Computed values

| formula | space group | expt. | theory | remark | formation energy [eV per atom] |
|---|---|---|---|---|---|
| orthorhombic LiNO2 | Imm2 | LiNO2 (phase not stated): formation enthalpy -372.4 kJ/mol (298 K) | GAM | - | -0.8 |
| rhombohedral Zr2Cu3Ga | R-3m | - | HSE06 | doubtful: it includes the strain energy of another functional's geometry | -0.3 |
| monoclinic CsHSe | P21/m | CsHSe (Pm-3m): formation enthalpy -36.7 kcal/mol, or -0.53 eV/atom (298 K) | HSE06 | - | -0.8 |
| orthorhombic Sr3GeO | Imma | - | r²SCAN+D3(BJ) | - | -1.6 |